Within DFT (r2SCAN), MoMn₂GeN (P4/mmm, no. 123) is found to have a real part ε_1 of the complex permittivity for 633 nm light of 1.4 and an imaginary relative permittivity (2nk) at 633 nm of 20.

Within DFT (r2SCAN), SrMg₂PtZn (I4mm, no. 107) is found to have a real part ε_1 of the complex permittivity for 633 nm light of -11 and an imaginary relative permittivity (2nk) at 633 nm of 12.